[HSE06] Ag2AsPN4 [I-4]: shear modulus (VRH average) = 72.13 GPa, VRH Young's modulus = 189.5 GPa, Γ-point frequency of the computational cell's topmost phonon branch = 1016 1/cm, excess enthalpy over a mechanical mixture of I-42d AgPN2 and I-42d AgAsN2 = 3.780 meV per atom, Poisson's ratio (Voigt–Reuss–Hill average) = 0.314, longitudinal sound speed in the polycrystalline material = 6.333 km s⁻¹
[MACE-MPA-0 (machine-learned potential)] AgSbAs2 [I-42d]: shear modulus (VRH average) = 11.03 GPa, VRH Young's modulus = 30.92 GPa, elastic stiffness c11 = 62.77 GPa, elastic stiffness c12 = 49.88 GPa, elastic stiffness c13 = 46.17 GPa, elastic stiffness c33 = 63.65 GPa
[PBEsol] Rb3KBr3ClF4 [No. 38]: shear modulus (VRH average) = 8.16 GPa, VRH Young's modulus = 21.70 GPa, Γ-point frequency of the computational cell's topmost phonon branch = 348.8 1/cm, excess enthalpy over a mechanical mixture of Amm2 KRb3Cl4F4 and Amm2 KRb3Br4F4 = -0.308 meV per atom, Poisson's ratio (Voigt–Reuss–Hill average) = 0.330, longitudinal sound speed in the polycrystalline material = 3.011 km s⁻¹
[MACE-MPA-0 (machine-learned potential)] Zr3MgN4 [No. 139]: shear modulus (VRH average) = 134.1 GPa, VRH Young's modulus = 331.4 GPa, elastic stiffness c11 = 400.4 GPa, elastic stiffness c12 = 120.4 GPa, elastic stiffness c13 = 114.4 GPa, elastic stiffness c33 = 380.1 GPa
[SevenNet-l3i5 (machine-learned potential)] Rb6OTe2 [No. 164]: shear modulus (VRH average) = 6.97 GPa, VRH Young's modulus = 18.29 GPa, elastic stiffness c11 = 26.88 GPa, elastic stiffness c12 = 10.19 GPa, elastic stiffness c13 = 11.44 GPa, elastic stiffness c33 = 25.54 GPa
[PET-OMat-S+D3(BJ) (machine-learned potential)] ordered GaP0.2Sb0.8 [No. 82]: shear modulus (VRH average) = 32.48 GPa, VRH Young's modulus = 81.47 GPa, elastic stiffness c11 = 91.30 GPa, elastic stiffness c12 = 33.31 GPa, elastic stiffness c13 = 40.81 GPa, elastic stiffness c33 = 84.94 GPa
[SevenNet-l3i5 (machine-learned potential)] AlIrRuTa [No. 47]: shear modulus (VRH average) = 67.25 GPa, VRH Young's modulus = 185.4 GPa, Poisson's ratio (Voigt–Reuss–Hill average) = 0.378, longitudinal sound speed in the polycrystalline material = 4.973 km s⁻¹, transverse acoustic velocity v_T in polycrystalline form = 2.200 km s⁻¹, elastic Debye temperature θ_D = 299.9 K
[PET-OMAD-S (machine-learned potential)] MoTaAs2 [No. 44]: shear modulus (VRH average) = 83.63 GPa, VRH Young's modulus = 217.7 GPa, Poisson's ratio (Voigt–Reuss–Hill average) = 0.302, longitudinal sound speed in the polycrystalline material = 5.227 km s⁻¹, transverse acoustic velocity v_T in polycrystalline form = 2.785 km s⁻¹, elastic Debye temperature θ_D = 364.4 K
[PET-OMat-S (machine-learned potential)] AlNiRuTi [No. 216]: shear modulus (VRH average) = 53.17 GPa, VRH Young's modulus = 145.6 GPa, elastic stiffness c11 = 211.7 GPa, elastic stiffness c12 = 172.4 GPa, elastic stiffness c44 = 100.8 GPa, Poisson's ratio (Voigt–Reuss–Hill average) = 0.369
[PET-OMAD-S (machine-learned potential)] V4GaC2P [P-6m2]: shear modulus (VRH average) = 120.0 GPa, VRH Young's modulus = 297.4 GPa, elastic stiffness c11 = 315.4 GPa, elastic stiffness c12 = 89.50 GPa, elastic stiffness c13 = 150.7 GPa, elastic stiffness c33 = 305.4 GPa
[MACE-MPA-0 (machine-learned potential)] La2IrAg [P4/mmm]: shear modulus (VRH average) = 20.87 GPa, VRH Young's modulus = 57.24 GPa, elastic stiffness c11 = 101.7 GPa, elastic stiffness c12 = 58.06 GPa, elastic stiffness c13 = 60.60 GPa, elastic stiffness c33 = 104.8 GPa
[PET-MAD-S 1.6 (machine-learned potential)] ordered Al0.5Ga0.5NbO4 [No. 8]: shear modulus (VRH average) = 71.00 GPa, VRH Young's modulus = 188.0 GPa, Poisson's ratio (Voigt–Reuss–Hill average) = 0.324, longitudinal sound speed in the polycrystalline material = 7.625 km s⁻¹, transverse acoustic velocity v_T in polycrystalline form = 3.892 km s⁻¹, elastic Debye temperature θ_D = 565.2 K